Calculated properties

formula & symmetry & system & expt. & theory & remark & result \\
\hline
orthorhombic tridymite (SiO2) & C2221 & -2% biaxial strain in the (001) plane & unstrained SiO2 (phase not stated): band gap = 9.0 eV (indirect) & HSE06@PBE & - & theoretical band gap 7.3 eV \\
tetragonal Ba₂Ca₃As₂O₂ & I4/mmm & - & - & r²SCAN & doubtful: it includes the strain energy of another functional's geometry & energy of formation -2.0 eV per atom \\
hexagonal WSSe & P6̄m2 & - & - & SevenNet-l3i5 (machine-learned potential) & doubtful: it includes the strain energy of another functional's geometry & energy of formation -0.7 eV per atom \\
orthorhombic La₂PtAlSn₂ & Imm2 & - & - & GGA-PBE & - & density 7.588 g/cm³; mean distance to the nearest neighbour 2.882 Å; lattice constant a 4.445 Å; lattice constant b 4.447 Å; lattice constant c 16.32 Å; mean distance from the Sn site to its 3 nearest neighbours 2.646 Å \\
tetragonal ordered In₀.₂₅Sc₀.₂₅Al₀.₅N & P4̄2m & - & - & rVV10 & - & volume 13 Å³ per atom \\
orthorhombic IrPtGe₂ & Pmn2₁ & at a pressure of 3 GPa & - & TPSS & - & density of states within about 0.2 eV of the Fermi level 0.144 states/eV per atom \\
Sc5N4P & R-3m & - & - & GGA-PBE & - & elastic constant C33 324.8 GPa; elastic constant C44 119.0 GPa \\
ReSSe & - & sheet & - & GGA-PBEsol & - & work function 4.4 eV \\
monoclinic ordered Cs₀.₅K₀.₅Cr₂As₂ & C2/m & at a pressure of 2 GPa & - & GGA-PBE & - & lattice constant a 16.54 Å; lattice constant b 3.772 Å; lattice constant c 6.621 Å; density 5.573 g/cm³; mean distance to the nearest neighbour 2.600 Å; shortest distance from As to its first shell of neighbours 2.415 Å \\
hexagonal Ta₄C₃Si & P6₃/mmc & - & - & r²SCAN & - & volume 12 Å³ per atom \\
α-Al2O3 & R-3c & - & C33 = 490.2 GPa (corundum, single crystal, 298 K), C44 = 147.4 GPa (α) & GGA-PBE & - & elastic constant C33 452.6 GPa; elastic constant C44 130.7 GPa \\
orthorhombic ordered Mg₀.₂₅Zn₀.₇₅O & Pmm2 & biaxial ε_∥ = -3%, (001) plane & - & rigid-ion Morse (force field) & - & lowest optical phonon at the zone centre (negative if imaginary) 77.27 cm⁻¹ \\